| Formula | Case | Theory | Remark | Result |
|---|---|---|---|---|
| amorphous SiO₂ with 4.1×10¹⁴ OH/cm² | reaction O-H* + Hf(NMe2)4 → O-Hf(NMe2)3* + HNMe2 (Hf(NMe2)4 = tetrakis(dimethylamido)hafnium) at a full inhibitor layer of 1,3-dimethylimidazol-2-ylidene (bound by IMe + H* → C5H9N2*; 0.7 per nm²), 1.45 nm² surface unit cell | HSE06-D3(BJ)//r2SCAN+rVV10 | not checked against measurements; from a constrained structure, not a true saddle; one patch of a glass that a learned potential made; the slab has a lower form | transition-state energy (relative to the separated reactants) -0.66 eV; activation barrier (from the adsorbed state) 0.66 eV |
| a-Si₃N₄ with an areal density of 4.3 per nm² for NH₂ and 4.3 per nm² for NH | reaction N-H* + MoCl5 → N-MoCl4* + HCl at a full inhibitor layer of butanoic acid (bound by nPrCOOH + NH2* → C4H7O2* + NH3; 4.3 per nm²), 1.16 nm² surface unit cell | optB88-vdW//r2SCAN+rVV10 | not checked against measurements; from a constrained structure, not a true saddle; its edge-sharing tetrahedra may be unusually reactive; one patch of a glass that a learned potential made; the slab has a lower form | transition-state energy (relative to the separated reactants) 1.09 eV; shift of the transition-state energy by the inhibitor (inhibited less uninhibited surface, each at its best site) 2.11 eV |
| monoclinic HfO₂(1̄11) ALD starting surface with 2.3 terminal hydroxyls and 2.3 bridging hydroxyls (OH) per nm² | reaction O-Hf(C5H5)(NMe2)2* + O3 → O-Hf(C5H5)(NMe2)(NMeCH2-OOOH)* (oxidant's insertion; following O-H* + HfCp(NMe2)3 → O-Hf(C5H5)(NMe2)2* + HNMe2; the grafted Hf is bonded to two O of the surface), surface cell area 1.31 nm² | HSE06-D3(BJ)//r2SCAN+rVV10 | not checked against measurements; a barrierless path may exist; a higher saddle may lie on the way; one determinant describes ozone poorly | transition-state energy (relative to the separated reactants) 0.15 eV; reverse barrier 2.34 eV |
| bare Ru(0001) | reaction [C4H9S]* + Ru(dmpd)2 → dmpd* + [C4H9S]Ru(dmpd) (Ru(dmpd)2 = bis(2,4-dimethylpentadienyl)ruthenium) at a full inhibitor layer of butanethiol (bound by BuSH → C4H9S* + ½ H2; 5.7 per nm²), less one molecule per cell,, 1.57 nm² cell | r2SCAN+rVV10 | not checked against measurements; from a constrained structure, not a true saddle | transition-state energy (relative to the separated reactants) 5.66 eV; activation barrier (from the adsorbed state) 6.33 eV |
| amorphous Al₂O₃ with 7.2×10¹⁴ OH/cm² | reaction [C6H5S]* + MoCl5 → Cl* + [C6H5S]MoCl4 at a full inhibitor layer of benzenethiol (bound by PhSH + OH* → C6H5S* + H2O; 2.7 per nm²), 1.11 nm² surface unit cell | optB88-vdW//r2SCAN+rVV10 | not checked against measurements; a higher saddle may lie on the way; a lower path may exist; one patch of a glass that a learned potential made; the slab has a lower form; the top may be a constrained point on the way into the layer | transition-state energy (relative to the separated reactants) -0.70 eV |
| bare tungsten(110) | reaction Mo(NMe2)4 → C8H23MoN4* + H* (by C-H scission; Mo(NMe2)4 = tetrakis(dimethylamido)molybdenum) at a full inhibitor layer of butanethiol (bound by BuSH → C4H9* + S* + ½ H2; 2.7 per nm²), less one molecule per cell,, 1.48 nm² surface unit cell | rev-vdW-DF2//r2SCAN+rVV10 | not checked against measurements; an unconfirmed saddle | transition-state energy (relative to the separated reactants) -0.42 eV; shift of the transition-state energy by the inhibitor (inhibited less uninhibited surface, each at its best site) 3.40 eV |